Calculated properties

Within GGA-PBE, cubic SrTiO₃ (uniaxial ε_[111] = +2.25%, ε_⊥ = 0) is found to have a total energy per atom referenced to zero strain of 5.639 meV atom⁻¹ and a uniaxial stress σ (positive in tension) of 6.749 GPa.
Co₃PdSi₄ (No. 146) (uniaxial [0001] strain of +1%) was studied in SevenNet-l3i5 (machine-learned potential), where its total energy per atom referenced to zero strain equals 0.521 meV atom⁻¹ and its uniaxial stress σ (positive in tension) equals 1.421 GPa.
LaZnSn (No. 46) (uniaxial [010] strain of +1.6%) was studied in PET-MAD-S 1.6 (machine-learned potential) (remark: doubtful: it relaxed to a cell whose proportions differ from the given one's by over 8%), where its total energy per atom referenced to zero strain equals 1.692 meV atom⁻¹ and its uniaxial stress σ (positive in tension) equals 1.312 GPa.
ZrTe5 (Cmcm) (+3% uniaxial strain along [100], other dimensions held) was studied in PBE+D3(BJ), where its total energy per atom referenced to zero strain equals 7.017 meV atom⁻¹ and its uniaxial stress σ (positive in tension) equals 2.229 GPa.
Ta₃VO₁₀ (No. 38) (under +1.5% shear between [001] and [100]) was studied in r²SCAN, where its total energy per atom referenced to zero strain equals -0.373 meV atom⁻¹ and its shear component of the stress tensor equals -0.191 GPa.
Within MACE-MPA-0+D3(BJ) (machine-learned potential), half-Heusler LuNiBi (No. 216) (-1.5% biaxial strain parallel to (001), zero out-of-plane strain) is found to have a total energy per atom referenced to zero strain of 7.527 meV atom⁻¹ and an average in-plane normal stress (+ tensile, − compressive) of -3.983 GPa.
alpha-W (-2% biaxial strain parallel to (001)) was studied in PET-OMat-S (machine-learned potential), where its total energy per atom referenced to zero strain equals 22.27 meV atom⁻¹ and its average in-plane normal stress (+ tensile, − compressive) equals -11.20 GPa.
Within PET-MAD-S 1.6 (machine-learned potential), Li₂InPb (No. 225) (+3% biaxial strain parallel to (001), zero out-of-plane strain) is found to have a total energy per atom referenced to zero strain of 8.121 meV atom⁻¹ and an average in-plane normal stress (+ tensile, − compressive) of 1.944 GPa.
Within GGA-PBEsol, MgSnN₂ (No. 160) (+3% biaxial strain parallel to (112̄0), zero out-of-plane strain) is found to have a total energy per atom referenced to zero strain of 20.72 meV atom⁻¹ and an average in-plane normal stress (+ tensile, − compressive) of 7.545 GPa.
Within PET-OMat-S (machine-learned potential), La₂CoNi₇Zn₂ (No. 187) (+2% biaxial strain parallel to (0001)) is found to have a total energy per atom referenced to zero strain of 7.675 meV atom⁻¹ and an average in-plane normal stress (+ tensile, − compressive) of 3.973 GPa.
W₃MoS₈ (No. 187) (-3% biaxial strain parallel to (0001)) was studied in GFN1-xTB (tight binding), where its total energy per atom referenced to zero strain equals 23.13 meV atom⁻¹ and its average in-plane normal stress (+ tensile, − compressive) equals -7.607 GPa.
Within r²SCAN+D4, Al4Te2SeS (P3m1) (-1.5% biaxial strain in the (0001) plane) is found to have a total energy per atom referenced to zero strain of 4.363 meV atom⁻¹ and an average in-plane normal stress (+ tensile, − compressive) of -1.715 GPa.
Within GGA-PBEsol, InAlAsSb (No. 25) (-0.5% biaxial strain parallel to (001)) is found to have a total energy per atom referenced to zero strain of 0.326 meV atom⁻¹ and an average in-plane normal stress (+ tensile, − compressive) of -0.384 GPa.
A sheet of Ti₂S₃Se (uniaxially strained by +2% along a shortest lattice vector, transverse dimensions unchanged) was studied in MACE-MPA-0 (machine-learned potential), where its total energy per atom referenced to zero strain equals 3.242 meV atom⁻¹ and its in-plane uniaxial stress (+ tensile, − compressive) equals 1.551 N/m.
NaMgSb (No. 129) (-2.4% biaxial strain parallel to (001)) was studied in MS2, where its total energy per atom referenced to zero strain equals 7.535 meV atom⁻¹ and its average in-plane normal stress (+ tensile, − compressive) equals -1.445 GPa.
Within CHGNet 0.3.0+D3(BJ) (machine-learned potential), Mg2ZnO3 (Immm) (+1.5% biaxial strain in the (001) plane) is found to have a total energy per atom referenced to zero strain of 3.767 meV atom⁻¹ and an average in-plane normal stress (+ tensile, − compressive) of 4.245 GPa.